First-principles data

| Compound | Space group | System | Method | Result |
|---|---|---|---|---|
| ferroelectric LiTaO$_3$ | - | vanadium incorporated on the Ta sublattice, 1 in 14 | hybrid DFT (HSE06) | lattice parameter a 5.128 Å; lattice parameter c 13.76 Å; average distance from the dopant site to its 6 nearest neighbors 1.916 Å; relative variation of the volume per atom -0.593 % |
| SnGeSi$_{10}$ | #25 | $\mathrm{In_{Sn}}$ center, 1 in 4 | DFT (r2SCAN) | lattice parameter a 3.913 Å; b-axis lattice constant 3.900 Å; lattice parameter c 16.83 Å; average distance from the dopant site to its 4 nearest neighbors 2.560 Å; relative variation of the volume per atom -0.044 % |